r2SCAN gives InCuHfSeS₂ (P2₁/m, no. 11) an atomic volume of 22.9 A^3/atom.

r²SCAN+D3(BJ) gives squaric acid (C₂HO₂) a theoretical width of the largest electronic gap close to E_F of 3.058 eV and a theoretical energy gap between occupied and unoccupied states of 3.058 eV.

r2SCAN gives the Ru_Fe defect (site 2 of 3) in Li₄NbFe₃O₁₂ (P2, no. 3) (1/6 substitution) (remark: not the ground state) a total spin magnetic moment of the cell of 18 μ_B and a highest spin moment of any atom of 2.383 μ_B.

HISS gives the (0 1 0) face of ZnSiO₃ (Pnc2, no. 30) (7.2 Å thick layer) an electron affinity (EA) of 2.79 eV.

PBEsol gives the Pd_Zn⁰ defect (13-fold site) in HfPdZn₄ (P4/mmm, no. 123) (24 atoms per supercell, pure elements as reference) an E_f of -0.94 eV.

r²SCAN+D3(BJ)-ATM predicts that the (11-20) face of La₂RuAlO₆ (R-3, no. 148) (8.3 Å thick layer) has an electron affinity (EA) of 3.89 eV.

r²SCAN+D3(BJ) gives a sheet of TiS2 (P63mc) (2 layers) (remark: doubtful) an E_vac − E_VBM of 6.08 eV.

PET-OMAD-S (machine-learned potential) predicts that V₂Mo₃ (R-3m, no. 166) has an elastic stiffness c44 of 92.47 GPa, a Poisson's ratio (Hill) of 0.355, an isotropic aggregate V_P of 5.966 km s⁻¹, a polycrystalline shear wave velocity of 2.825 km s⁻¹ and a Debye temperature (elastic) of 389.7 K.

PBEsol gives YFe2BSi (I4mm) (remark: doubtful: it relaxed to a cell whose proportions differ from the given one's by over 8%) an elastic stiffness c13 of 106.2 GPa, an elastic stiffness c33 of 159.0 GPa, an elastic stiffness c44 of 115.6 GPa, a highest spin moment of any atom of 0.698 μ_B, a Poisson's ratio (Hill) of 0.245 and an isotropic aggregate V_P of 6.393 km s⁻¹.

r2SCAN gives Y₄Ru₂Ag (R-3m, no. 166) a length of lattice vector a of 4.890 Å, a length of lattice vector c of 23.42 Å, a crystallographic density D_x of 6.836 g/cm^3, a mean nearest-neighbour distance of 2.914 Å and a shortest nearest-neighbor distance of 2.876 Å.

LDA gives Sc₃Pd₂Zn (P4/mmm, no. 123) (remark: doubtful: it includes the strain energy of another functional's geometry) an E_form of -0.74 eV per atom.

HSE06 predicts that As substituting for Cu in infinite-layer SrCuO2 (P4/mmm) (1 in 8) (remark: doubtful) has an energy of substitution of -1.14 eV.

PET-OMAD-S (machine-learned potential) gives La₂CuAuIn₆ (Amm2, no. 38) an atomic volume of 24.1 A^3/atom.

HSE06 predicts that the Cu_Ti⁰ defect in Cu₄TiTe₄ (I-42m, no. 121) (36-atom simulation cell) has a theoretical width of the largest electronic gap close to E_F of 0.962 eV and a theoretical energy gap between occupied and unoccupied states of 0.000 eV.

DSH gives the V_O⁰ defect in cubic CdO₂ (Pa-3, no. 205) (24-atom simulation cell) a theoretical width of the largest electronic gap close to E_F of 3.528 eV and a theoretical energy gap between occupied and unoccupied states of 3.528 eV.

r²SCAN+rVV10 gives the (100) surface of LaRh2B2N (I4/mmm) (5.8 Å film) an E_surf of 2.28 J m⁻².

BLYP predicts that the (0001) face of RhCu₂ (P-3m1, no. 164) (12.5 Å thick layer) has a density of states within about 0.2 eV of the Fermi energy of 0.887 states/eV per atom.

HSE06 predicts that Cu₂SiS₃ (Fdd2, no. 43) has a length of lattice vector a of 7.444 Å, a b-axis lattice constant of 22.46 Å and a length of lattice vector c of 10.25 Å.

PET-MAD-S 1.6 (machine-learned potential) gives AgPdAuSn₄ (P2/m, no. 10) a polycrystalline shear wave velocity of 1.465 km s⁻¹ and a Debye temperature (elastic) of 173.2 K.

HSE06 gives Mg substituting for In (10-fold site) in RhIn5 (I4/mcm) (1 in 20) (remark: doubtful: it includes the strain energy of another functional's geometry) an energy of substitution of -0.35 eV.

r2SCAN predicts that the (1 1 0) face of MgLaYAg (P4mm, no. 99) (7.9 Å thick layer) has a mean nearest-neighbour distance of 3.127 Å, a slab thickness between the outermost nuclei of 5.405 Å and a shortest nearest-neighbor distance of 2.972 Å.

HSE12s predicts that the (11-20) surface of RaPbTeO6 (P312) (11.0 Å film) has an E_vac − E_VBM of 8.27 eV.

SevenNet-0 (machine-learned potential) gives Ba₂NiZn (R3m, no. 160) an elastic stiffness c44 of 4.60 GPa, a Poisson's ratio (Hill) of 0.301, an isotropic aggregate V_P of 2.314 km s⁻¹, a polycrystalline shear wave velocity of 1.234 km s⁻¹ and a Debye temperature (elastic) of 124.5 K.

PBEsol gives Pb2Sn2Se2STe (Pmm2) a mixing energy relative to Pb₂Sn₂S₃Te and Pb₂Sn₂Se₃Te in the Pmm2 structure of -6.413 meV per atom.

PET-MAD-S 1.6 (machine-learned potential) gives an isolated sheet of Zr₂NbTe₆ (C2/m, no. 12) (number of layers: 1) (remark: doubtful: it includes the strain energy of another functional's geometry) an E_form of -0.85 eV per atom.

vdW-DF2 gives InGa₂BNP₃ (P1, no. 1) an E_form of -0.13 eV per atom.

HSE06+D3(BJ) predicts that In₂AlGaO₆ (Cm, no. 8) has a median ħω of optical transitions of 11.14 eV.

PBEsol predicts that the (110) surface of ScPd2Pb (Fm-3m) (7.0 Å film) has an E_surf of 1.11 J m⁻².

HSE06 gives the V_N⁰ defect (site 2 of 2) in Sc₄InN₃ (P6₃/mmc, no. 194) (48-atom simulation cell) a density of states within about 0.4 eV of the Fermi energy of 0.246 states/eV per atom.

LDA gives Mn₂SnS₆ (C2/m, no. 12) (remark: doubtful: the moment doesn't fit the electron count, so bands are partly filled on this k-mesh) a highest spin moment of any atom of 2.829 μ_B.

SCAN+rVV10 predicts that NaMn₃O₆ (C2/m, no. 12) has a highest spin moment of any atom of 2.470 μ_B.

rVV10 gives an isolated sheet of NiS₆F₂ (C2/m, no. 12) (2-layer slab) (remark: not the ground state) an E_vac − E_VBM of 5.78 eV.